Computed values

- Bi₂Se₂S (R3m): r²SCAN+rVV10 shifted to the HSE06 gap calculated onset above band gap 0.32 eV, onset of direct absorption at 10 per μm 2.09 eV, direct absorption at 589 nm 11 per μm, efficiency of an ideal solar cell 0.5 μm thick by direct absorption 24.7 %
- La-Y-Pt-Ga compound La₂YPt₄Ga₃ (P4̄m2): r2SCAN meta-GGA field gradient Vzz (La) 6.97 ×10²¹ V/m², field gradient's asymmetry (La) 0.56, quadrupole coupling size (La) 34.7 MHz, highest NQR line (La) 7.20 MHz, field gradient Vzz (Y) 6.96 ×10²¹ V/m², field gradient's asymmetry (Y) 0.00
- In-Sn compound In₂Sn₅ (Immm): r2SCAN meta-GGA mean Bader charge (In) 0.12 e, mean Bader charge (Sn) -0.05 e
- Pb₆BiSb₂I₃ (C2/m): r²SCAN+rVV10 mean Bader charge (Pb) 0.64 e, mean Bader charge (Bi) -0.64 e, mean Bader charge (Sb) -0.74 e, mean Bader charge (I) -0.57 e
- Cr-Mn-Ni-Ga compound CrMnNiGa (F4̄3m): r2SCAN meta-GGA wavelength (dip in reflectance) 430 nm, reflectance (dip in reflectance) 36 %
- Ce-Ga compound Ce₃Ga (Pm3̄m): r2SCAN meta-GGA net magnetic moment 1.0 μB per atom
- weberite-type La₃TaO₇ (Cmcm): r2SCAN meta-GGA distance to the next valence band 0.02 eV
- Cu-Au-Sn compound Cu₆AuSn (P6̄m2): r2SCAN meta-GGA nearest neighbours (Cu–Cu) 2.55 Å, nearest neighbours (Cu–Au) 2.68 Å, nearest neighbours (Cu–Sn) 2.68 Å